r2SCAN gives GaMo3O6 (space group No. 2) (spin polarization neglected) a crystallographic density D_x of 6.37 g/cm3, an atomization energy per atom of 5.55 eV per atom and a Fermi-level density of states of 0.205 per eV per atom.
r2SCAN+rVV10 gives InGeSb (space group No. 186) a crystallographic density D_x of 6.63 g/cm3, an energy above the lowest-energy combination of other phases of 229 meV atom⁻¹, an atomization energy per atom of 3.07 eV per atom and a Fermi-level density of states of 0.37 per eV per atom.